Calculated properties

1. slab model of the orthorhombic Pca21 Hf0.5Zr0.5O2 (111) surface (free-standing, 5 cation layers), polar axis c, Hf and Zr in alternate planes, with 2 × (O replaced by NH) on each face per 45 Å² cell: one-shot HSE06 on r2SCAN+rVV10 orbitals and geometries (remark: not checked against measurements; sensitive to the arrangement of H; the k-mesh can miss a band edge) bulk-based EA of the negatively polarized surface 1.68 eV
2. isolated slab with 6 metal-atom layers built from bulk P42/nmc Hf0.5Zr0.5O2 in the (101) orientation, indexed on a 3.6 × 3.6 × 5.2 Å cell, Hf and Zr in alternate planes, bare, doped with 1 Si for Hf per 45 Å² cell, dopants in the outermost cation layer: r2SCAN+rVV10 (remark: not checked against measurements; the doped film is only metastable; the k-mesh can miss a band edge) electron affinity χ on the dopant side 3.13 eV
3. unsupported 6-cation-layer HfO2 (010) slab cleaved from the centrosymmetric orthorhombic Pbcn phase, indexed on a 4.9 × 5.7 × 5.2 Å cell, with 2 H2O taken up on each face per 25 Å² cell: one-shot HSE06 on r2SCAN+rVV10 orbitals and geometries (remark: not checked against measurements; it may have no barrier to the lower form; sensitive to the arrangement of H; only metastable; the k-mesh can miss a band edge) electron affinity (EA) from the bulk conduction band minimum, higher-vacuum-level face 0.90 eV, electron affinity χ of the lower-E_vac face, referenced to the bulk conduction band minimum 0.87 eV
4. a free-standing (110) film of 6 cation layers cut from rutile (P42/mnm) TiO2, 2×1 cell, bare, doped with 1 Y for Ti and 1 interstitial H per 38 Å² cell, dopants in the second cation layer: one-shot HSE06 on r2SCAN+rVV10 orbitals and geometries (remark: not checked against measurements; one-shot gaps come out too wide in this compound; the k-mesh can miss a band edge) electron affinity χ on the dopant side 4.51 eV, electron affinity (E_vac − EC), far face 4.33 eV, theoretical band gap (counting any surface states) 3.9 eV